Crystal; Space group; Functional; Calculated energy band gap [eV]
Sr8Ru4WTeO24; P-1; DFT-HSE06; 2.51
monoclinic GeIrO4; P2_1/c; DFT-HSE06; 1.44
rhombohedral Cr2N2Sc; R-3m; DFT-r2SCAN; 0.00
hexagonal Al2N6W3; P6_3/mcm; DFT-HSE06; 0.89